DFT results

compound, symmetry, theory, first-neighbor distance r(Sc–Cl) [Å], first-neighbor distance r(Sc–Se) [Å], first-neighbor distance r(Sc–I) [Å]
Sc₃SeI₄Cl₃, "P3m1, no. 156", r2SCAN+rVV10, 2.51, 2.61, 2.88